{"compound": "amorphous InGaZnO4 (cooled at 3 K/ps)", "system": "Zn atom (bonded to 4 O at 1.90 to 2.27 Å), defect-free, quenched sample 7", "method": "LAK on r2SCAN geometries", "remark": "such values missed their lab check; a learned potential made the glass", "⁶⁷Zn quadrupolar coupling constant C_Q [MHz]": 43.2}
{"compound": "amorphous In-Ga-Zn-O (In:Ga:Zn = 1:3:6)", "system": "Zn atom (bonded to 4 O; 3.15 Å from the defect) at an O vacancy (charge +2; the missing O was bonded to 1 In and 2 Zn; nearest metals In at 2.3 Å, Zn at 2.6 Å, Zn at 2.9 Å, Zn at 2.9 Å and Zn at 3.1 Å)", "method": "HSE06 on r2SCAN geometries", "remark": "such values missed their lab check; a learned potential made the glass", "⁶⁷Zn quadrupolar coupling constant C_Q [MHz]": 19.5}
{"compound": "amorphous In-Ga-Zn-O (In:Ga:Zn = 5:1:3)", "system": "Zn atom (bonded to 4 O at 1.92 to 2.04 Å), defect-free, melt-quenched sample 2", "method": "HSE06 on r2SCAN geometries", "remark": "such values missed their lab check; a learned potential made the glass", "⁶⁷Zn quadrupolar coupling constant C_Q [MHz]": -17.6}
{"compound": "amorphous InZnO_x (In/Zn = 1/5)", "system": "Zn atom (bonded to 4 O; 2.62 Å from the defect) at interstitial H (charge -1; as a hydroxyl; nearest metals Zn at 2.4 Å, Zn at 2.5 Å, Zn at 2.5 Å, Zn at 2.6 Å and Zn at 2.7 Å)", "method": "LAK on r2SCAN geometries", "remark": "such values missed their lab check; a learned potential made the glass; metals trap two of the electrons, and in HSE06 such forms are almost never as stable as charge +1; includes a lasting rearrangement of the glass; the sign means little, as η is near 1", "⁶⁷Zn quadrupolar coupling constant C_Q [MHz]": -12.9}
{"compound": "amorphous In-Ga-Zn oxide (In:Ga:Zn = 1:3:2)", "system": "Zn atom (bonded to 5 O at 1.99 to 2.28 Å), defect-free, quenched sample 1", "method": "LAK on r2SCAN geometries", "remark": "such values missed their lab check; a learned potential made the glass; the sign means little, as η is near 1", "⁶⁷Zn quadrupolar coupling constant C_Q [MHz]": 18.7}
{"compound": "amorphous GaZnO_x (Ga/Zn = 1/5)", "system": "Zn atom (bonded to 4 O at 1.88 to 2.07 Å), defect-free, melt-quenched sample 2", "method": "LAK on r2SCAN geometries", "remark": "such values missed their lab check; a learned potential made the glass", "⁶⁷Zn quadrupolar coupling constant C_Q [MHz]": -16.2}
{"compound": "amorphous In-Ga-Zn oxide (In:Ga:Zn = 1:1:4)", "system": "Zn atom (bonded to 4 O; 3.54 Å from the defect) at an O vacancy holding two H (charge 0; as two H on metals; the missing O was bonded to 1 In and 3 Zn; nearest metals Zn at 1.9 Å, Zn at 2.1 Å, Zn at 2.3 Å, In at 2.6 Å and Zn at 3.1 Å)", "method": "HSE06 on r2SCAN geometries", "remark": "such values missed their lab check; a learned potential made the glass", "⁶⁷Zn quadrupolar coupling constant C_Q [MHz]": 30.3}
{"compound": "amorphous InZnO_x (In/Zn = 1/3)", "system": "Zn atom (bonded to 4 O at 1.87 to 2.10 Å), defect-free, melt-quenched sample 2", "method": "LAK on r2SCAN geometries", "remark": "such values missed their lab check; a learned potential made the glass", "⁶⁷Zn quadrupolar coupling constant C_Q [MHz]": -26.5}
{"compound": "amorphous In-Ga-Zn oxide (In:Ga:Zn = 5:1:6)", "system": "Zn atom (bonded to 4 O at 1.91 to 1.99 Å) (the lower in coupling of 2 such), defect-free, quenched sample 2", "method": "LAK on r2SCAN geometries", "remark": "such values missed their lab check; a learned potential made the glass", "⁶⁷Zn quadrupolar coupling constant C_Q [MHz]": -14.8}
{"compound": "amorphous In-Ga-Zn-O (In:Ga:Zn = 2:1:3)", "system": "Zn atom (bonded to 5 O; 3.11 Å from the defect) at an O vacancy (charge +2; the missing O was bonded to 2 In and 2 Zn; nearest metals Zn at 2.5 Å, Zn at 2.5 Å, In at 2.5 Å, In at 3.0 Å and Zn at 3.1 Å)", "method": "HSE06 on r2SCAN geometries", "remark": "such values missed their lab check; a learned potential made the glass", "⁶⁷Zn quadrupolar coupling constant C_Q [MHz]": 14.8}
{"compound": "amorphous In-Ga-Zn-O (In:Ga:Zn = 4:1:1)", "system": "Zn atom (bonded to 5 O at 1.93 to 2.31 Å), defect-free, melt-quenched sample 1", "method": "HSE06 on r2SCAN geometries", "remark": "such values missed their lab check; a learned potential made the glass", "⁶⁷Zn quadrupolar coupling constant C_Q [MHz]": -21.2}
{"compound": "amorphous In-Ga-Zn-O (In:Ga:Zn = 1:1:2)", "system": "Zn atom (bonded to 4 O; 2.52 Å from the defect) at interstitial H (charge +1; as a hydroxyl; nearest metals Zn at 2.2 Å, Zn at 2.5 Å, Zn at 2.5 Å, In at 2.7 Å and Zn at 3.1 Å)", "method": "LAK on r2SCAN geometries", "remark": "such values missed their lab check; a learned potential made the glass", "⁶⁷Zn quadrupolar coupling constant C_Q [MHz]": -10.2}